DFT results

Q: What does HSE06 give for a sheet of Ge4TeSe3?
A: The conduction band minimum below the vacuum level is 3.27 eV.